1. S at the Σ27 (115)[1-10] symmetric tilt grain boundary in fcc Cu, one solute atom per 1.00 nm²: r2SCAN (remark: this method missed its lab check) lowest segregation energy, referenced to a substitutional site in bulk Cu (negative values favour segregation) -0.35 eV
2. In at the Cu(111)/TiN(111) coincidence interface with N-terminated TiN, substituting on the most open Cu site, one solute atom per 0.66 nm², matched at 4:3 surface cells, rotated by 30°, TiN strained by -2.4% and -2.4%: r2SCAN (remark: not checked against measurements; an idealized interface, with no sites tried inside the TiN) segregation energy relative to a substitutional site in bulk Cu (negative = favorable segregation) 0.01 eV
3. Pd at the Cu(111)/TaN(0001) coincidence interface with N-terminated WC-type TaN, one solute atom per 0.66 nm², matched at 4:3 surface cells, rotated by 30°, TaN strained by -0.6% and -0.6%: r2SCAN (remark: not checked against measurements; an idealized interface, with no sites tried inside the TaN) lowest segregation energy, referenced to a substitutional site in bulk Cu (negative values favour segregation) -0.02 eV
4. Ni at the coincidence interface of Cu(111) with Ru(0001), substituting on the most compressed Cu site, one solute atom per 0.72 nm², matched at 13:12 surface cells, rotated by 16.1°, Ru strained by -2.7% and -2.7%: r2SCAN (remark: not checked against measurements; an idealized interface, with no sites tried inside the Ru) segregation energy relative to a substitutional site in bulk Cu (negative = favorable segregation) 0.03 eV
5. Ru at the coincidence interface between Cu(111) and bcc Ta(110), one solute atom per 0.78 nm², matched at 14:10 surface cells, rotated by 10.2°, Ta strained by 3.1% and -2.7%: RPBE (remark: not checked against measurements; an idealized interface, with no sites tried inside the Ta) lowest segregation energy, referenced to a substitutional site in bulk Cu (negative values favour segregation) -1.18 eV